{"formula": "AgCuHgGeTe4", "sg": "C2", "case": "I-4 order", "xc": "GGA-PBEsol", "a [Å]": 8.860, "lattice parameter b [Å]": 12.05, "unit-cell edge length c [Å]": 6.266, "volumetric mass density [g cm⁻³]": 6.703, "avg. NN distance r_NN [Å]": 2.608}
{"formula": "tetragonal HgZn6Te7", "sg": "I-4m2, No. 119", "xc": "r²SCAN", "a [Å]": 4.364, "unit-cell edge length c [Å]": 43.39, "volumetric mass density [g cm⁻³]": 5.972, "avg. NN distance r_NN [Å]": 2.664}